Computed values

| Compound | Space group | System | Method | Remark | Result |
|---|---|---|---|---|---|
| ZnSnN2 | R3m | - | PBE | - | calculated gap between the highest occupied and lowest unoccupied levels 0.000 eV; calculated largest eigenvalue gap in the neighborhood of the Fermi level 0.266 eV |
| rhombohedral ordered Sn0.125Ge0.25Si0.625 | R3m, #160 | Sb incorporated on the Sn sublattice, 1 in 4 | PBE+rVV10L | - | calculated gap between the highest occupied and lowest unoccupied levels 0.000 eV |
| hexagonal SnMoS4 | P-6m2, #187 | Cu incorporated on the Sn sublattice, 1 in 4 | PBE+D3(BJ) | - | calculated gap between the highest occupied and lowest unoccupied levels 0.000 eV |
| TaS2 | - | Bi incorporated on the Ta sublattice in a sheet, under +4% of biaxial strain in its plane, 1 in 12 | PBE | - | calculated gap between the highest occupied and lowest unoccupied levels 0.000 eV |
| tetragonal B2SbAs | P-4m2, #115 | neutral vacant As site, 32-atom cell | HSE06 | - | calculated gap between the highest occupied and lowest unoccupied levels 0.000 eV; maximum site-projected spin moment 0.103 μB |
| MoSeTe | P63mc | As substituting for Se, 1 in 8 | r2SCAN+rVV10 | - | calculated gap between the highest occupied and lowest unoccupied levels 0.000 eV |
| hexagonal WMoS2Te2 | P-6m2, #187 | neutral vacant S site, 24-atom cell | HSEsol | doubtful: the step to a band edge, which was taken from another method's bands, may not hold here | calculated gap between the highest occupied and lowest unoccupied levels 0.000 eV |
| tetragonal ordered Sn0.5Ge0.5O | P4/nmm, #129 | neutral vacant O site (next to 4 Ge), 32-atom cell | r2SCAN+rVV10 | - | calculated gap between the highest occupied and lowest unoccupied levels 0.217 eV |
| Ge2BiSb3Te8 | P1 | Pb substituting for Sb (next to 3 Sb and 3 Te), 1 in 6 | PBEsol | - | calculated gap between the highest occupied and lowest unoccupied levels 0.000 eV |
| monoclinic Hf2ZrSnS8 | P2/m, #10 | Bi incorporated on the Hf sublattice (site 2 of 2), 1 in 4 | HSEsol | doubtful: the moment doesn't fit the electron count, so bands are partly filled on this k-mesh | calculated gap between the highest occupied and lowest unoccupied levels 0.000 eV; total spin moment per cell 0.506 μB; maximum site-projected spin moment 0.057 μB |
| trigonal Cd3Hg3Se2Te4 | P3m1, #156 | - | PBEsol | - | calculated gap between the highest occupied and lowest unoccupied levels 0.000 eV |
| trigonal InAl2Sb3 | P3m1, #156 | neutral vacant Sb site (site 4 of 6), 36-atom cell | PBEsol | - | calculated gap between the highest occupied and lowest unoccupied levels 0.000 eV |
| CaBiS2F | - | Br substituting for S (4-fold site) in a sheet, 25% Br | r2SCAN+D3(BJ) | - | calculated gap between the highest occupied and lowest unoccupied levels 0.000 eV |
| trigonal Zn6S5Se | P3m1, #156 | As incorporated on the S sublattice (site 5 of 5), 1 in 20 | HSEsol | - | calculated gap between the highest occupied and lowest unoccupied levels 0.000 eV |
| B2Te5 | I4/m | Ge substituting for B, 1 in 8 | HSE06+D3(BJ) | - | calculated gap between the highest occupied and lowest unoccupied levels 0.000 eV |
| orthorhombic ordered Ga0.75Al0.25As | Amm2, #38 | neutral As antisite on the Ga site (site 1 of 2), 32-atom cell | PBE | - | calculated gap between the highest occupied and lowest unoccupied levels 0.000 eV |